We ran r²SCAN on cubic Ca6 H1 N1 Sn2 (Fm-3m) and found that its me* is 0.21 mₑ.